Simulation summary

| crystal | symmetry | theory | remark | maximum zone-center phonon frequency (no LO-TO splitting) [cm^-1] |
|---|---|---|---|---|
| Dy1 Na1 O6 Ti2 | Pmc2₁ | r²SCAN | without LO-TO splitting | 820 |
| Ba1 F3 Li1 | Pm3̄m | HSE | without LO-TO splitting | 360 |
| Hf1 O4 Rb2 Sr1 | Pc | r²SCAN | without LO-TO splitting | 732 |
| Mo1 O12 Rb6 W2 | Fddd | r²SCAN | without LO-TO splitting | 937 |